First-principles data

Formula	Space group	Case	Theory	Remark	Result
single Mo-for-Ti substitution 4.6 Å deep in the Si/Ti-terminated C54-TiSi₂(131) slab	-	indexed with a < b < c	RPBE on rescaled rev-vdW-DF2 geometries	the same calculation in rev-vdW-DF2 missed its lab check on pure metals	Mo_Ti defect formation energy with chemical potentials from solid Mo and solid Ti 0.13 eV
ZnInGaO₄ (IGZO)	R3m, No. 160	Al(Zn) center, ordered approximant, net defect charge +1 e, 1×10²⁶ defects/m³, e-ph scattering omitted	PBEsol (partly with r2SCAN force constants) + T-matrix and Boltzmann transport	the same calculation in r2SCAN missed its lab check on dopants that give free carriers; the defect's scattering is probably a little low; the real, disordered material conducts heat much less well	mean phonon-defect scattering rate τ⁻¹ at a frequency of 0.5 THz 0.012 ns⁻¹; mean phonon-defect scattering rate τ⁻¹ at a frequency of 1 THz 0.21 ns⁻¹; mean phonon-defect scattering rate τ⁻¹ at a frequency of 1.5 THz 1.5 ns⁻¹
aqueous-phase scission of the tantalum–oxygen bond in TaO(OH)₂-OTaO(OH)₂ (a molecular model for Ta₂O₅) by the F⁻ ion	-	3 addl. explicit H2O, 1 M etchant, alt. path (not lowest found), ligand association at the metal first	ωB97M-V/SMD//B3LYP-D4	this method missed its lab check; the metal has fewer neighbors than in many solids, so may react far more easily than its film; the metal may hold too few waters; ωB97M-V's barriers on metals are below measured ones; forms with a further bridge, which can be much lower, were left out	Gibbs free energy barrier at 25 °C (largest rise from the reactants or any preceding minimum) 73.6 kJ/mol
otherwise H-terminated Si(110)	-	band of the symmetric Ga-C stretch of CH3 bonded to Ga (one mode per cell) at the reacting site after the step Ga(CH3)3(g) → Ga(CH3)2* + CH3* (at two bonded surface atoms (bare Si and bare Si)), cell covering 1.3 square nanometres	rev-vdW-DF2	the product may have lower forms	average interatomic distance in the bonds that stretch 1.982 Å
Pt_Ti substitutional defect in amorphous Ru₅₀Ti₅₀	-	unweighted average over sites	r2SCAN	this method missed its lab check; a learned potential made the glass; only 1 site gave a value; sites were chosen for an easy hop of the host's atom	difference in vacancy-mediated diffusion activation energy from Ti self-diffusion, taken as barrier difference less vacancy binding energy 0.02 eV
Ti migration along a Σ3 [1-10](111) symmetric tilt boundary of bcc-W	-	-	r2SCAN	this method missed its lab check	ΔE_sub of Ti relative to the most stable Ti state there 0.00 eV; relative energy of the substitutional Ti–vacancy pair on W sites, referenced to the most stable Ti state there 1.36 eV; ΔE_int for Ti (interstitial or interstitialcy, relative to the most stable Ti state there) 0.87 eV
α-cristobalite SiO₂(101) slab with F coverage 4.9 nm⁻² and 3.7 nm⁻² of additional HF	-	recoil ejection of SiF2(OH) from the surface, 13.49 eV center-of-mass recoil of SiF₂(OH) along the outward normal, with its Si atom 1.03 Å below the highest atom and 1 Si-O bond to the substrate, cell area 1.63 nm², T = 0 K, one trajectory	r2SCAN molecular dynamics	-	maximum atomic displacement in the slab as the SiF₂(OH) clears the surface 1.77 Å
F transfer to the surface (MoF₅* → MoF₄* + F*) on the Si-terminated Mo₃Si(110) slab with a preadsorbed Cl layer of 7.4 atoms nm⁻²	-	1.35 nm² of surface per periodic cell	harmonic transition-state theory on rev-vdW-DF2	this method missed its lab check on clean surfaces' barriers; the saddle has no imaginary mode on a rigid slab; the layer rearranges into a higher form than its reference, and a lower one may exist; any barrier to entering the layer is left out; may be too fast, as any rise to the separated fragments isn't counted	log10(reaction probability per collision from the gas) at 300 °C, site blocking by the layer ignored -1.9
amorphous In-Ga-Zn-O (In:Ga:Zn = 5:1:3)	-	O atom (bonded to 4 In; 3.72 Å from the defect) at interstitial H (charge -1; as H on metal; nearest metals In at 1.8 Å, In at 2.0 Å, Zn at 2.5 Å, Zn at 2.7 Å and In at 2.9 Å)	r2SCAN	such values missed their lab check; a learned potential made the glass; usually not the lowest form at this charge	¹⁷O C_Q -2.67 MHz; asymmetry parameter of the nuclear quadrupole interaction 0.73
structurally amorphous Ru₄₅Ta₃₀N₂₅	-	from a melt-quench simulation	PBEsol	a learned potential made the glass	mass density 13.0 g/cm^3
AlI₃ adsorbed on the Al-terminated Al₃Ti(110) surface pre-covered by 10.0 Cl nm⁻²	-	1.4 nm² of surface per periodic cell	r2SCAN+rVV10//rev-vdW-DF2	the same calculation in rev-vdW-DF2 missed its lab check on clean surfaces; the surface itself rearranges; the layer has a lower arrangement that the search missed; may include a further rebuilding of the surface	adsorption energy E_ads (negative = bound) -0.96 eV
amorphous HfO₂ film between (111)-oriented platinum electrodes	-	Pt atom (bonded to 1 O at 2.02 Å and 9 Pt at 2.62 to 3.04 Å; bonded to the added O; 2.3 Å into the electrode from the electrode's outer plane) at interstitial O (2.9 Å into the electrode from the electrode's outer plane) in a stack	r2SCAN	one small model of the interface; the stack has a lower, rebuilt form; includes a wider rearrangement of the stack	Bader partial charge q of platinum (ground state) 0.23 e
wurtzite AlN	P63mc	Sc on Al's site next to a vacancy of Al, charge -2, spin 1/2, about C1 symmetry, nucleus: N with 4 Al at 1.89 to 1.90 Å, 2.89 Å from the atom with the most spin	HSE06	-	a_iso(¹⁴N) 4.21 MHz; nitrogen-14 anisotropic hyperfine parameter (A∥ − a)/2 2.01 MHz; ¹⁴N nuclear quadrupole coupling constant -0.05 MHz; atomic spin population (Voronoi partitioning) 0.034 electrons; integrated s spin density inside the atomic PAW sphere 0.002 electrons; Np↑ − Np↓ in the atom's PAW sphere 0.025 electrons
substitution of H₃SiO₄⁻ for H₂O in aqueous [Mn(H₂O)₆]³⁺ to form [Mn(H₃SiO₄)(H₂O)₅]²⁺	-	ligand, in any protonation state: silicate	LC-ωPBE-D3(BJ)/SMD//B3LYP-D4 with no outer waters	the same calculation in ωB97M-V/SMD missed its lab check; the method's mean absolute error on like measurements is 10.4 log units	log10 of the association constant at 25 °C 27.1
a-HfO₂ (6.7 F/nm²)	-	O atom (bonded to Mo, and to Hf of the surface; one of 2 alike) of intact adsorbed MoO2Cl2, at a coverage of 0.84/nm²	HSE06 ΔSCF on r2SCAN+rVV10 geometries	its lab check passed, but had no case like this; one small patch, and a learned potential made the glass; the surface is metastable, as it has a lower form; at best metastable, as a reacted form is lower; less sure, as electrons probably drifted into a level that the hole pulls down	O 1s binding energy (referenced to the vacuum level of the adsorbate-free surface, calibrated to one measured line) 538.29 eV; O 1s BE shift from the substrate signal 2.66 eV
amorphous In-Ga-O with In:Ga = 2:1	-	O atom (bonded to 4 In at 2.12 to 2.36 Å), non-defective cell, melt-quench realization 7	r2SCAN	such values missed their lab check; a learned potential made the glass	¹⁷O C_Q 2.50 MHz; asymmetry parameter of the nuclear quadrupole interaction 0.75
W-for-Ga substitution with extra H near the interface of a-SiO₂ capping a-InGaZnO₄ (model 2)	-	1.8 Å into the a-InGaZnO₄ from interface 1	r2SCAN	one site in one model; one charge is only metastable; the glass itself may hold the carrier; the passivant doesn't stay bonded at the defect; includes a wider rearrangement of the stack; an unsure charge correction; not checked against measurements	thermodynamic charge-state transition energy (+4/+3) measured from the valence band top of amorphous InGaZnO₄ 2.29 eV; thermodynamic charge-state transition energy (+4/+2) measured from the valence band top of amorphous InGaZnO₄ 1.89 eV; thermodynamic charge-state transition energy (+2/+1) measured from the valence band top of amorphous InGaZnO₄ 2.26 eV
baddeleyite (zirconium(IV) oxide)	-	Ga(Zr)-Fᵢ, defect charge -2, O site with CN = 3, host d(O–Zr) = 2.05–2.16 Å	r2SCAN	-	mean Bader charge on 2 O atoms at 3.8 Å from the defect centre -1.34 e; net atomic charge from Bader analysis for one Zr atom 3.9 Å from the center of the defect 2.66 e; net atomic charge from Bader analysis for one O atom 4.0 Å from the center of the defect -1.37 e; net atomic charge from Bader analysis for one Zr atom 4.5 Å from the center of the defect 2.65 e
the reaction SiH2I2* → SiHI2* + H* on Si-terminated tetragonal WSi2(112) precovered with 4.8 CH3 per nm²	-	1.24 nm² cell	harmonic transition-state theory on r2SCAN+rVV10//rev-vdW-DF2	the same calculation in rev-vdW-DF2 missed its lab check on clean surfaces' barriers; the surface itself rearranges; the layer rearranges into a higher form than its reference, and a lower one may exist	log10 of the forward rate coefficient in s⁻¹ at 200 °C 0.7; log10 of the forward rate coefficient in s⁻¹ at 300 °C 2.8; log10 of the forward rate coefficient in s⁻¹ at 400 °C 4.3; log10 of the reverse rate coefficient in s⁻¹ per surface site at 300 °C, for unit coverages of the reacting species 0.3; log10(reaction probability per collision from the gas) at 300 °C, site blocking by the layer ignored -11.3
NbB₂ (niobium diboride)	P6/mmm, No. 191	Clᵢ center, alternative low-energy site, Cl coordinated by 2 B, 1.11 Å from the nearest ideal B position	r2SCAN	the real crystal is probably full of vacancies, unlike this ideal one	smallest ħω of the three localized Cl modes in a rigid host lattice 54 meV; intermediate ħω of the three localized Cl modes in a rigid host lattice 58 meV; highest Cl vibrational frequency ħω in the rigid-lattice approximation 69 meV
H-decorated In_Si near the (001) Si–Si₃N₄ interface	-	in the silicon, 3.9 Å away from interface 1	HSE06	one site in one model; not checked against measurements	BE w.r.t. interstitial H at 8.5 Å into Si (BE > 0 if bound, EF = E_VBM of Si) 1.23 eV; binding energy relative to interstitial H at a depth of 8.5 Å in the Si (positive if bound) with the Fermi level at Si midgap 1.82 eV; binding energy with respect to the hydrogen interstitial 8.5 Å deep in the silicon (positive when bound) for a Fermi level at the silicon conduction band edge 1.28 eV
Ta_Ru substitutional defect in amorphous Ru₄₆W₂₈N₂₆	-	unweighted average over sites	PBEsol on r2SCAN geometries	not checked against measurements; a learned potential made the glass; only 2 sites gave a value; sites were chosen for an easy hop of the host's atom	ΔE‡ for the hop into a neighboring Ru vacancy 0.77 eV
gas-phase dissociation V(tBu)Cl3⁺ (rearranged) → V(tBu)Cl2⁺ + Cl	-	-	ωB97M-V//ωB97X-D3(BJ)	not checked against measurements	E_diss at 0 K 3.30 eV
Ge(001) surface with a 2×1 surface unit cell and Cl termination	-	reaction SiH2(g) + Cl* → SiH2Cl* (insertion in a surface bond) at a surface Ge atom, cell cross-section 2.56 nm² parallel to the surface	rev-vdW-DF2//r2SCAN+rVV10	not checked against measurements; a barrierless path may exist; a lower path may exist; a structure isn't fully relaxed; other bonds change too	transition-state energy relative to the separated reactants -0.90 eV